{"compound": "the reaction SiH2I2* → SiH2I* + I* on Si-terminated NbSi2(10-12) precovered with 7.8 CH3 per nm²", "system": "1.53 nm² cell", "method": "harmonic transition-state theory on RPBE//rev-vdW-DF2", "remark": "the surface itself rearranges; an adsorbed state may be short-lived; the saddle has no imaginary mode on a rigid slab; the layer rearranges into a higher form than its reference, and a lower one may exist; may include a further rebuilding of the surface; an earlier saddle may be higher", "log10 of the backward rate constant in site⁻¹ s⁻¹ at 300 °C and unit coverages": -4.4}
{"compound": "Ir(111) (clean surface)", "system": "ordered monolayer of the sulfonic acid C8H18O3S (R-SO3H → RSO3* + ½ H2, R = octyl)", "method": "rev-vdW-DF2", "remark": "not checked against measurements; a thicker slab probably binds a little more strongly; a small difference, which magnifies errors", "ΔE per added molecule (3.93 → 4.49 molecules/nm², ΔE < 0 favorable) [eV]": -1.3, "ΔE per added molecule (4.49 → 5.24 molecules/nm², ΔE < 0 favorable) [eV]": -0.6}
{"compound": "gas-phase dissociation YCl2(NHtBu) → YCl2 + NHtBu", "method": "B2GP-PLYP-D3(BJ)//ωB97X-D3(BJ)", "remark": "not checked against measurements", "bond strength (BDE, 0 K) [eV]": 4.11}
{"compound": "NH/TiN(111) (1 ML, bulk-continuation N sites)", "system": "N atom (in F2HN, which has no bond to the surface; bonded to H and 2 F; donating an H bond to N) of reacted NF3 (split into F2HN (with H from the slab, with no bond to the surface) and F (on Ti)), surface coverage 1.08 nm⁻²", "method": "r²SCAN on r²SCAN+rVV10 geometries", "remark": "an idealized termination; other products may be lower", "Bader effective charge of nitrogen in the ground state [e]": 0.19}
{"compound": "monoclinic (P21/c) ZrO2 with N on 3.12% of the anion sites and compensating vacancies on 1.56% of the O sites", "system": "clamped to the polar phase's (001) plane at -2% biaxial strain, in its own lowest orientation, Zr32O61N2 cell", "method": "LDA", "remark": "not checked against measurements", "total energy difference with respect to the Pca2_1 ferroelectric film [meV per formula unit]": -29.5}
{"compound": "OH on As-dimer-terminated GaAs(100)-(2×2) with an H coverage of one per dimer", "system": "coverage 0.78 per nm², reacted: OH2 (with H from the surface, unbound)", "method": "HSE06-D3//r²SCAN+rVV10", "remark": "not checked against measurements; other products may be lower", "energy of reactive adsorption from the gas phase, negative for exothermic adsorption [eV]": -2.45}
{"compound": "zircon (ZrSiO4)", "system": "P_Si–Y_Zr center, global-minimum configuration found for each charge state", "method": "HSE06", "remark": "not checked against measurements", "hydrostatic strain-induced shift in formation energy for charge state q = 0 at ΔV/V = -1.5% [meV]": 134, "hydrostatic strain-induced shift in formation energy for charge state q = 0 at ΔV/V = +1.5% [meV]": -135, "strain-induced shift in formation energy under -2% in-plane biaxial strain on (001), charge state q = 0 [meV]": 333, "strain-induced shift in formation energy under +2% in-plane biaxial strain on (001), charge state q = 0 [meV]": -326, "change in defect formation energy at -1% strain under uniaxial stress along [100] for charge state 0, most favorable orientation [meV]": 79, "change in defect formation energy at +1% strain under uniaxial stress along [100] for charge state 0, most favorable orientation [meV]": -80}
{"compound": "OsO4 + N2H4 → OsO3(NH2NH)(OH) (addition, gas phase)", "method": "ωB97X-D3(BJ)", "remark": "a species has a lower, rearranged form", "distance in the product between the formerly bonded H and N atoms [Å]": 3.20, "H–N Mayer bond order in the product (broken bond)": 0.00, "newly formed Os–N bond distance in the product [Å]": 1.93, "BO_Mayer(Os–N) of the new bond in the product": 1.17, "newly formed H–O bond distance in the product [Å]": 0.97, "BO_Mayer(H–O) of the new bond in the product": 0.96}
{"compound": "cubic Y2O3", "space_group": "Ia-3", "system": "Va_O–H_i center, charge +1, C1 symmetry, local vibrational mode: the highest of 3", "method": "RPBE at r²SCAN's lattice", "remark": "the H fills the vacancy", "harmonic frequency [cm⁻¹]": 1087}
{"compound": "initially clean m-ZrO2(001) after O → 2 Cl exchange at 0.9 O/nm² (rearranged structure)", "system": "1.07 nm² surface cell", "method": "r²SCAN+rVV10", "number of broken back bonds per cell": 0}
{"compound": "the reaction CH2CH* → CH2* + CH* on Al/Cu-terminated η2-CuAl(001) (axes b < c < a)", "method": "optB88-vdW//rev-vdW-DF2", "remark": "the same calculation in rev-vdW-DF2 missed its lab check", "energy barrier for the surface reaction from the adsorbed initial state [eV]": 1.80}
{"compound": "rutile GeO2", "space_group": "P42/mnm", "system": "Sb_Ge–Va_Ge center, global-minimum configuration found for each charge state", "method": "HSE06", "remark": "not checked against measurements", "lowest diagonal component of the elastic dipole tensor in its principal axes, for charge state -3 and a Fermi level at the valence band edge (positive if it swells the crystal) [eV]": 14.5, "middle eigenvalue of the elastic dipole tensor, charge state -3, E_F at the valence band maximum (positive for lattice expansion) [eV]": 19.4, "elastic dipole tensor, max. principal value (q = -3, E_F at VBM, > 0 for expansion) [eV]": 25.4}